DFT results

We ran r²SCAN+rVV10 on Sr2RhSb2 in C2/m, monoclinic and found that its N(E_F) is 0.62 per eV per atom.